DFT results

We ran AM05 on MgGeO3 (R32, No. 155) and found that its conduction-band effective mass is 0.32 m_0.

We ran DFT-r2SCAN on SrLiBi (P-6m2, No. 187) and found that its conduction-band effective mass is 0.58 m_0.

We ran DFT-PBEsol on Rb4BeAsP (R3m, No. 160) and found that its conduction-band effective mass is 0.27 m_0.

When cotunnite (PbCl2) (Pnma, No. 62) (under +1.5% shear between [010] and [100]) is calculated with GLLB-SC, the conduction-band effective mass is 0.96 m_0.

When Sr2Zr3O8 (C2/m) (at 4 GPa) is calculated with DFT-HSE06, the conduction-band effective mass is 1.17 m_0.

We ran TASK on Na3ClI2 (Imm2) and found that its conduction-band effective mass is 0.44 m_0.

We ran DFT-PBEsol on Nb3VO8F4 (Pmm2, No. 25) and found that its conduction-band effective mass is 1.02 m_0.

When ZrTeSe4 (C2/m) (+3% biaxial strain in the (100) plane, other dimensions held) is calculated with rev-vdW-DF2, the conduction-band effective mass is 0.11 m_0.